Computed values

| Compound | Space group | System | Theory | Remark | Result |
|---|---|---|---|---|---|
| insertion VCl4(g) + SiF2(g) → V(SiClF2)Cl3(g) | - | - | r2SCAN-D4//ωB97X-D3(BJ) | the same calculation in ωB97M-V missed its lab check on transition metals' reaction enthalpies | ΔH of reaction at 298 K -121.0 kJ mol⁻¹ |
| Be-substituted polar orthorhombic HfO2 with Be on 3.12% of cation sites and 1.56% of the O sites vacant to compensate it | - | film constrained in plane to the (001) net of the polar phase, biaxially strained by +2%, own lowest-energy orientation, alloy modeled by one Hf31BeO63 SQS | DFT (PBEsol) | not checked against measurements | computed E_gap (counting any defect levels) 3.9 eV |
| Ga2O3 | C2/m | cleavage on the (101) plane, β-gallia-type structure, axes b < c < a, β = 104°, a corrugated cut whose sides interlock by 1.27 Å, with Ga outermost on both sides | r2SCAN meta-GGA | this cut was chosen for its relaxed work, and a flat one may break fewer bonds; on a k-mesh that may miss the band edges | computed Eg (rigid opening δ = 1.4 Å) 0.63 eV; computed Eg (rigid opening δ = 1.9 Å) 0.17 eV; computed Eg (rigid opening δ = 2.6 Å) 0.00 eV; computed Eg (rigid opening δ = 3.6 Å) 0.00 eV |
| HfZrO4 | Pc | C on O's site, on the O site with 2 Hf + 2 Zr neighbours at a mean 2.19 Å, net spin 0 μB at charge +4 and 1 μB at charge +3, in a metastable form at charge +4 | HISS | it has rearranged away from the named sites; from an extrapolated curve; such barriers missed their lab check, and real ones can be far lower | classical electron capture barrier at charge +4 from the configuration coordinate diagram 0.77 eV |
| gaseous Cr(C2Me2)(CO)4 | - | name: (2-butyne)tetracarbonylchromium | binary-encounter-Bethe (BEB) theory on Hartree-Fock orbitals with an ωB97M-V threshold | not checked against measurements | maximum total EI cross section 22.5 Å²; incident electron energy at maximum ionization cross section 90 eV |
| AlF3 | - | Al primary knock-on atom (PKA), 176-atom α-AlF3 supercell at 0 K, 6-fold F-coordinated recoil atom, v ∥ [-0.73 1 -0.27 0.68], 43° to the nearest bond, b = 0.8 Å for the F atom 3.6 Å ahead, one trajectory, T_recoil = 29.7 eV | RPBE on r2SCAN geometries | not checked against measurements | max. PE over trajectory frames (perfect lattice taken as zero) 20.26 eV |
| alpha-quartz SiO2 | - | Al substituting for Si adjacent to K at an interstitial site (Al_Si–K_i), charge +1, spin 1/2, about C1 symmetry, nucleus: K with 8 O at 2.42 to 3.09 Å, part of the defect, 3.24 Å from the atom with the most spin | HSE06 hybrid DFT | HSE06, which gave the structure, may spread the hole too far; the isotropic part lacks core polarization | isotropic hyperfine constant a_iso of potassium-39 -0.25 MHz; b for ³⁹K (A∥ = a + 2b) 0.05 MHz |
| hexagonal GaN | - | F substituting for N adjacent to Mn substituting for Ga (F_N–Mn_Ga), charge -1, spin 5/2, about C1 symmetry, nucleus: Ga with 4 N at 1.92 to 1.95 Å, 3.24 Å from the atom with the most spin | HSE06 hybrid DFT | the isotropic part lacks core polarization | principal value of A(⁶⁹Ga) closest to zero 9.09 MHz; ⁶⁹Ga A-tensor eigenvalue of intermediate magnitude 9.77 MHz; gallium-69 hyperfine parameter along the principal axis of strongest coupling 11.5 MHz |